Computed values

Crystal & Symmetry & Case & Theory & Remark & Result \\
\hline
PbFCl-type ZrOS & - & -3.6% equibiaxial strain in (110), other strain components zero & DFT-PBEsol & doubtful: the gap is so narrow that the bands may be inverted & hole effective mass mh* harmonically averaged over directions 0.448 m_0 \\
InGa4P2As3 & R3m & - & revPBE+D3(BJ) & - & hole effective mass mh* harmonically averaged over directions 0.114 m_0 \\
Ba3Ti2SnO9 & P4/mmm & - & DFT-r2SCAN & doubtful & hole effective mass mh* harmonically averaged over directions 1.408 m_0 \\
SnGe3Se3Te & Pm & +1.5% uniaxial strain along [010], other dimensions held & rev-vdW-DF2 & - & hole effective mass mh* harmonically averaged over directions 0.347 m_0; energy relative to the unstrained structure 1.203 meV/atom; stress along the uniaxial loading direction (positive for tension) 1.068 GPa \\